Ca2SnTe3 [Immm], +2% uniaxial strain along [010] / r²SCAN / longest distance from Sn to its first shell of neighbours 3.256 Å / mean transverse strain -0.216 %
Si3Sn [Cm], -1.5% biaxial strain in the (001) plane / HSE / longest distance from Sn to its first shell of neighbours 2.592 Å / strain normal to the (001) plane 0.979 %